Task: estimate the one-shot HSE06 on r2SCAN+rVV10 orbitals and geometries result for an unsupported 3-cation-layer Hf0.5Zr0.5O2 (011) slab cleaved from the monoclinic P21/c phase (alternating Hf and Zr planes, bare surfaces) (remark: this method missed its lab check; the k-mesh can miss a band edge).
Answer: ionisation potential from the bulk valence band maximum at the higher-vacuum-level face 7.92 eV and IE from the bulk valence band edge (lower-E_vac face) 7.17 eV

Q: What does one-shot HSE06 on r2SCAN+rVV10 orbitals and geometries give for a free-standing (101) film of 8 cation layers cut from polar orthorhombic (Pca21) ZrO2 (polar axis c, with 1 NH3 taken up on each face per 37 Å² cell) (remark: not checked against measurements; it may have no barrier to the lower form; sensitive to the arrangement of H; only metastable; the k-mesh can miss a band edge)?
A: The ionisation potential at the positive polar surface is 5.09 eV, the ionization potential (IP) of the negative polar face is 6.36 eV, the χ (P⁺ surface) is 1.21 eV, the electron affinity E_vac − E_C on the side with negative bound polarization charge is 2.49 eV and the computed VBM–CBM gap (counting any surface states) is 3.87 eV.

Q: What does one-shot HSE06 on r2SCAN+rVV10 orbitals and geometries give for a freestanding (101)-oriented HfO2 thin film 8 cation layers thick, cut from the ferroelectric orthorhombic Pca2_1 phase (polar along c, each face carrying 4 H2O per 36 Å² cell, with 1 H⁺ fewer on the positive face and 1 more on the negative face) (remark: this method missed its lab check; some molecules are loosely bound and turn easily; sensitive to the arrangement of H; the k-mesh can miss a band edge)?
A: The ionization energy from the bulk VBM at the positive polar surface is 7.27 eV and the ionisation energy from the bulk band edge (polarisation's negative face) is 5.67 eV.

Q: What does r2SCAN+rVV10 give for a freestanding (100)-oriented Hf0.5Zr0.5O2 thin film 6 cation layers thick, cut from the ferroelectric orthorhombic Pca2_1 phase (polar axis c, Hf and Zr in alternate planes, 1×2 cell, bare, doped with 1 La for Hf and 1 interstitial H per 51 Å² cell, dopants in the outermost cation layer at the face with the lower vacuum level before doping) (remark: not checked against measurements; the doped film is only metastable; the k-mesh can miss a band edge)?
A: The ionisation energy (face with the higher vacuum level before doping) is 7.59 eV, the ionisation energy (face with the lower vacuum level before doping) is 6.39 eV, the electron affinity (face with the higher vacuum level before doping) is 3.44 eV, the electron affinity (face with the lower vacuum level before doping) is 2.24 eV and the computed VBM–CBM gap (counting any surface states) is 4.15 eV.

Q: What does HSE06 on r2SCAN+rVV10 geometries give for the 4-cation-layer free-standing (001) slab of C2/m θ-Al2O3 (indices in the a, b, c = 11.8, 2.9, 5.6 Å setting, adsorbate-free) (remark: not checked against measurements; it may have no barrier to the lower form; only metastable; the k-mesh can miss a band edge)?
A: The two-surface average ionization energy (IE) is 8.58 eV, the electron affinity averaged over both surfaces is 3.01 eV and the computed VBM–CBM gap (counting any surface states) is 5.56 eV.

Task: estimate the r2SCAN+rVV10 result for a substrate-free film of 4 cation layers cut parallel to (100) from crystalline TiO2 of the α-PbO2 structure type (Pbcn) (indices in the a, b, c = 4.5, 5.5, 4.9 Å setting, adsorbate-free) (remark: not checked against measurements; the k-mesh can miss a band edge).
Answer: two-surface average ionization energy (IE) 8.12 eV, electron affinity averaged over both surfaces 5.27 eV and computed VBM–CBM gap (counting any surface states) 2.85 eV

Q: What does one-shot HSE06 on r2SCAN+rVV10 orbitals and geometries give for a freestanding (100)-oriented ZrO2 thin film 6 cation layers thick, cut from the ferroelectric orthorhombic Pca2_1 phase (polar axis c, 1×2 cell, bare, doped with 1 Si for Zr per 51 Å² cell, dopants in the outermost cation layer) (remark: not checked against measurements; the k-mesh can miss a band edge)?
A: The ionization energy of the surface near the dopants is 8.88 eV, the VBM depth below the far-side vacuum level is 8.00 eV, the electron affinity of the surface near the dopants is 3.99 eV, the χ (surface far from the dopants) is 3.12 eV and the computed VBM–CBM gap (counting any surface states) is 4.88 eV.

Q: What does r2SCAN+rVV10 give for a free-standing fluorite-type CeO2 (Fm-3m) nanosheet with (111) faces and 5 cation layers (double-sided H2O adsorption, 1 per side per 51 Å² cell) (remark: the same calculation in HSE06 missed its lab check; sensitive to the arrangement of H; the k-mesh can miss a band edge)?
A: The ionization energy from the bulk VBM averaged over both surfaces is 6.72 eV.

Task: estimate the r2SCAN+rVV10 result for a free-standing (100) film of 6 cation layers cut from polar orthorhombic (Pca21) HfO2 (polar axis c, 1×2 cell, bare, doped with 2 Al for Hf and 1 O vacancy per 51 Å² cell, dopants in the outermost cation layer) (remark: not checked against measurements; the doped film is only metastable; the k-mesh can miss a band edge).
Answer: ionization energy of the surface near the dopants 7.99 eV, VBM depth below the far-side vacuum level 7.54 eV, electron affinity of the surface near the dopants 3.83 eV, χ (surface far from the dopants) 3.37 eV and computed VBM–CBM gap (counting any surface states) 4.17 eV